First-principles data

At the DFT-r2SCAN level, yttrium indium germanide (Y2InGe) (P21/m) shows a ħω_p of 3.23 eV, a square root of the mean-square Fermi velocity of 3.94 ×10⁵ m/s, a ρλ of 19.7 ×10⁻¹⁶ Ω m², a smallest principal plasma frequency of 1.94 eV, a maximum plasma frequency of 4.59 eV and a ρ × λ (best axis) of 9.95 ×10⁻¹⁶ Ω m².